Computed values

At the PET-MAD-S 1.6 (machine-learned potential) level, the (010) face of Al2PSb [Cm, #8] (4.1 Å slab) shows a γ_surf of 0.59 J/m^2.